First-principles data

compound, space group, case, functional, remark, result
"CF adsorbed on bare NiSi(010), in the setting Pnma, whose b is the shortest axis", -, "coverage 0.89 per nm², intact", RPBE, "not checked against measurements; the thin slab distorts; the surface is metastable, as it has a lower form; a bond of the surface opens", adsorption energy (negative if bound) -3.75 eV
an extra Mg atom in organosilicate glass (SiCOH) with one methyl group to each Si, -, Fermi level at mid-gap, DFT (r2SCAN), not checked against measurements; the glass is a bond-switching model, lowest-energy charge state 2 e
tetragonal (P42/nmc) Hf0.5Zr0.5O2 with Eu on 6.25% of the cation sites and compensating vacancies on 1.56% of the O sites, -, "stress-free, one quasi-random Hf15Zr15Eu2O63 cell", hybrid DFT (HSE06), "the same calculation in r2SCAN+rVV10 missed its lab check; the tetragonal cell is distorted, and is tetragonal only on average", "mean static relative permittivity at constant strain 37.0; lowest principal low-frequency permittivity at constant strain, electronic plus ionic 21.4; middle principal static relative permittivity at fixed strain 41.6; largest principal static dielectric constant at fixed strain 48.1"
electron-attachment-induced fragmentation of vapor-phase WCl5 into WCl4⁻ and neutral Cl, -, -, r2SCAN-D4//ωB97X-D3(BJ), not checked against measurements, minimum energy thermochemically required for the reaction at 0 K 0.96 eV
amorphous ternary oxide containing indium and gallium in a mole ratio of 1 to 2, -, "O atom (bonded to 2 In and 2 Ga at 1.98 to 2.34 Å), melt-quench model no. 2, without defects", DFT (r2SCAN), such values missed their lab check; a learned potential made the glass, ¹⁷O quadrupole coupling constant (C_Q) -3.52 MHz; η_Q 0.79
α-cristobalite SiO2(101) with 4.9 NH2 per nm², -, "band of the antisymmetric Si-C stretch of CH3 bonded to Si (mixed with the rock of CH3 bonded to Si; symmetric Si-N stretch of NH bonded to two Si; the higher in wavenumber of 2 such; one mode per cell) at the reacting site after the step N-H* + SiMe3(NMe2) → N-SiMe3* + HNMe2, 1.6 nm² cell", DFT-PBEsol, such values missed their lab check in r2SCAN+rVV10; one of several forms of this termination; the product may have lower forms, wave number (harmonic) 711 1/cm
the gas-phase dissociation SiPhCl3⁺ → SiPhCl2⁺ + Cl, -, -, ωB97M-V//ωB97X-D3(BJ), not checked against measurements, dissociation energy at 0 K 2.25 eV
SiC, #186, "As on C's site at the triple Shockley stacking fault (5,3) on (0001), 4H, Zhdanov sequence running toward the Si face, q = +1, with respect to the same defect at the bulk cubic site on the polar fault's low-energy side", HSE06 on r2SCAN geometries (VASP), not checked against measurements; uncertain by about 0.01 eV from the potential step across the fault, "E_seg (cubic stacking, 0.9 Å from the fault midplane toward the cation face) 0.240 eV; site energy at 1.6 Å from the fault center toward the anion face (cubic stacking) 0.174 eV; site energy at 4.1 Å from the fault center toward the anion face (cubic stacking) 0.108 eV"
O-site N dopant in amorphous InGaZnO (In/Ga/Zn = 1/4/1), -, mean over 5 sites with 3 Ga around the replaced O, hybrid DFT (HSE06), "a learned potential made the glass; not checked against measurements, and a related check on crystals missed", "energy change on filling the oxygen vacancy from ½N2 (charge 0 before and -1 after, Fermi level at the conduction band edge, negative if favourable) -0.31 eV; energy change on filling the oxygen vacancy from ½N2 (charge +2 before and -1 after, Fermi level at the conduction band edge, negative if favourable) -1.16 eV"
"a rearranged form of bare β-Ga2O3(010), after replacing 7.3 O per nm² by S", -, 1.37 nm² cell, r2SCAN+rVV10, "a rebuilt layer, which a real surface needn't reach", number of broken back bonds per cell 3
zinc-blende Ge0.5Si0.5, #216, "Sn on the Ge site, ordered model, charge q = 0, n_def = 1×10²⁰ cm⁻³", r2SCAN + T-matrix and Boltzmann transport, "this method missed its lab check; the real, disordered material conducts heat much less well", mean phonon-defect scattering rate at 0.5 THz (mass perturbation only) 0.0040 ns⁻¹; mean phonon-defect scattering rate at 1 THz (mass perturbation only) 0.075 ns⁻¹; mean phonon-defect scattering rate at 1.5 THz (mass perturbation only) 0.52 ns⁻¹; mean phonon-defect scattering rate at 2 THz (mass perturbation only) 3.1 ns⁻¹; mean phonon-defect scattering rate at 3 THz (mass perturbation only) 32 ns⁻¹; mean phonon-defect scattering rate at 4 THz (mass perturbation only) 17 ns⁻¹
reaction Rh(hfac)(CO)2(g) + Zn(C2H5)2(g) → Rh(s) + Zn(C2H5)(hfac)(g) + 1/2 C2H4(g) + 1/2 C2H6(g) + 2 CO(g), -, hfac: hexafluoroacetylacetonate, r2SCAN+rVV10//rev-vdW-DF2, "this method missed its lab check, putting depositions too far uphill", E_elec(products) − E_elec(reactants) 0.49 eV; ΔG at 200 °C with each gas at 1 bar -0.99 eV; ΔG at 300 °C with each gas at 1 bar -1.27 eV; ΔG at 400 °C with each gas at 1 bar -1.55 eV
an extra La atom in amorphous SiO2, -, "charge +1, mean over cells", DFT (r2SCAN), a learned potential made the glass; an electronic state is unsure; a saddle is unconfirmed, Bader net charge q_B of La at the top of the migration barrier 1.91 e; M_tot at the migration TS 0.5 Bohr magnetons; nearest-neighbor distance of La at the transition state of migration 2.19 Å; strain energy of the glass at the transition state of migration 8.23 eV
gaseous GeH2(OH), -, name: dihydrido(hydroxo)germanium, ωB97M-V//ωB97X-D3(BJ), -, Ge 4p contribution to the orbital occupied by the extra electron at the optimized anion geometry 62 %; Ge 4s contribution to the orbital occupied by the extra electron at the optimized anion geometry 20 %; H 1s contribution to the orbital occupied by the extra electron at the optimized anion geometry 15 %; rms radius of the anion orbital holding the extra electron after geometry relaxation 1.8 Å
gas-phase reaction Mo3F15 → 3 MoF5, -, -, r2SCAN-D4//PBE0-D3(BJ), not checked against measurements; a ground state's spin is unsure, dissociation enthalpy ΔH_diss at 298 K 235.9 kJ/mol
"Si(100)-(2×1), with one H on each dimer atom", -, "reaction Si-H* + Hf(NEtMe)4 → Si-NEtMe* + HfH(NEtMe)3 (Hf(NEtMe)4 = tetrakis(ethylmethylamido)hafnium), 1.18 nm² cell", rev-vdW-DF2//r2SCAN+rVV10, r2SCAN+rVV10 missed its lab check on barriers; a higher saddle may lie on the way; an unconfirmed saddle; crowded by its periodic images, barrier height measured from the adsorbed state 0.98 eV; apparent activation energy relative to the separated reactants 0.23 eV